interstitial Si near the interface of Si4O5N2 on Si(001), 0.3 Å into the amorphous Si4O5N2 from interface 1, bonded to 1 N + 3 Si at charge +2, bonded to 1 O + 2 Si at charge -2, Fermi level at the VBM of Si, against Si by HSE06 (remark: one site in one model; includes a wider rearrangement of the stack; the defect moves or rebonds away from this site; not checked against measurements) → formation energy (q = -2) 4.86 eV
perovskite SrZrO3 with 2 Y for Zr and 1 O vacancy in 8 formula units, lowest arrangement found, stress-free, space group Pm, pseudocubic axes a ≤ b ≤ c by r²SCAN+rVV10 (remark: not checked against measurements; the cell is polar, so this may be a frozen ferroelectric's response; includes local shifts around the defects) → polarization estimated from nominal ionic charges 3.3 μC cm⁻²